Computed values

compound; space group; case; theory; remark; result
trigonal NbWMn4 (10-10); P-3m1, trigonal; 12.2 Å thin film; r²SCAN; doubtful: it includes the strain energy of another functional's geometry; surface energy 3.38 J/m²
CsYHgSe3; Cmcm; (110) surface, 8.1 Å film; r²SCAN; -; electron affinity 2.83 eV